wurtzite zinc monoxide (space group P63mc, hexagonal), N_O-In_Zn associate, charge +1, spin 1/2, about C1 symmetry, nucleus: O with 4 Zn at 1.97 to 1.99 Å, 3.12 Å from the atom with the most spin
functional: r²SCAN on HSE06 geometries
remark: in a test radical the isotropic part was over 25% off the all-electron value
isotropic hyperfine parameter a for ¹⁷O: -12.0 MHz
A_dip(¹⁷O) (A∥ = A_iso + 2A_dip): -9.19 MHz